First-principles data

## BaSr₂MgSi₂O₈ [#164], K_{Ba}
HSE06 hybrid DFT results
remark: further charges may be stable
charge-state transition level (0/-) referenced to the VBM: 0.67 eV
charge-state transition level (0/-) under the CBM: 5.99 eV

## TaTe₂ (tantalum ditelluride) [#12]
r2SCAN+rVV10 results
ionisation energy of the monolayer: 4.73 eV
electron affinity of an isolated layer: 4.51 eV
layer thickness z_max − z_min from atomic coordinates: 3.35 Å
basal spacing of the crystal: 6.87 Å
d_min (interlayer, atom to atom): 4.06 Å

## Mg₃HgSe₄ [#215], Hg_{Mg}
DD-RSH-CAM results
charge-state transition level (2+/0) referenced to the VBM: 0.56 eV
charge-state transition level (2+/0) under the CBM: 2.48 eV

## Sr2Pt3ZnSi4 [P-4m2], neutral Pt vacancy, site 1a at 0 0 0, Pt-rich
r2SCAN meta-GGA results
ΔE_f without atomic relaxation: 2.52 eV
change in total magnetic moment: 0.0 μ_B

## α-magnesium antimonide, Li_{Mg}, Wyckoff position 1a (0, 0, 0)
r2SCAN+rVV10 with HSE06 band edges results
charge-state transition level (0/-) referenced to the VBM: 0.01 eV
charge-state transition level (0/-) under the CBM: 0.62 eV

## beta-Ga2O3 [C2/m], S on O's site next to interstitial H
HSE06 hybrid DFT results
remark: S_O–H_i(+5) may not be converged; the host may rearrange around S_O–H_i(+5); S_O(+4) may not be converged; the host may rearrange around S_O(+4)
binding energy (S_{O}[4+] + Hᵢ[+] -> (S_{O}–Hᵢ)[5+], energy released on pairing): -1.00 eV

## CuHg2AlSe4 [I-4], Cu on Hg's site, site 2b at 0 0 0.5
r2SCAN+rVV10 with HSE06 band edges results
N_unpaired (q = 0): 1
N_unpaired (q = -1): 0.00

## rhombohedral antimony telluride [#166], (011̄8) surface plane, Te termination above Sb
r2SCAN+rVV10 results
surface formation energy: 0.3 J/m2

## Mn₅Ge [#65], (010) surface plane, Ge termination above Mn and, on the other side, 2 Mn termination above 2 Mn and Mn
r2SCAN meta-GGA results
averaged surface energy E_surf: 1.58 J/m2
tensile surface stress averaged over both faces and all in-plane directions: -0.2 N/m

## LaNbO4 [I41/a], Zr on La's site
r2SCAN with HSE06 band edges results
remark: further charges may be stable
FWHM at room temperature of the luminescence from hole capture by a centre of charge 0: 0.65 eV

## Li₄Ca₂MgSi₂N₆ [#12], La_{Ca}
r2SCAN with HSE06 band edges results
remark: further charges may be stable
N_unpaired (q = +1): 0.00
N_unpaired (q = 0): 1

## Tl₂GeSe₃ [#2], V_{Ge}, at the defect's most favorable μ limit
r2SCAN+rVV10 with HSE06 band edges results
remark: further charges may be stable
defect formation enthalpy with the Fermi energy at midgap: 0.97 eV